According to PET-MAD-S 1.6 (machine-learned potential), La$_{2}$CF (R$\bar{3}$m, #166) has a K$_{0}$ of 70 GPa.